r2SCAN on r2SCAN+rVV10 geometries run on dehydrated a-SiO₂ (strained, exposed Si sites, 1.4 free OH nm⁻²), C atom (bonded to 3 F and C) of intact adsorbed CF3COOH, coverage 0.69 per nm² (remark: one small patch, and a learned potential made the glass; the surface is metastable, as it has a lower form; at best metastable, as a reacted form is lower; less sure, as electrons probably drifted into a level that the hole pulls down) finished: net Bader charge of the core-ionized carbon atom, core-hole charge included = 0.95 e, gain in QTAIM electron population of the adsorbate due to the core hole (exaggerates the charge transfer) = 0.13
DFT (r2SCAN) run on amorphous InGaZnO4 of low density (5.24 g/cm³), In atom (neighbours O at 2.01, 2.05 and 2.08 Å; nearest metal In at 3.11 Å; 1.6 Å from the defect) at an O vacancy (charge +1; the missing O was bonded to 3 In and 1 Zn; nearest metals In at 1.6 Å, In at 2.0 Å, In at 2.8 Å, Zn at 2.8 Å and Zn at 3.3 Å) (remark: a learned potential made the glass; this form is never the stable one in HSE06) finished: s-channel spin population in the atom's projector augmented-wave sphere = 0.045 electrons, atomic p spin population (PAW sphere) = 0.065 electrons, d component of the site-projected spin magnetisation (PAW sphere) = 0.015 electrons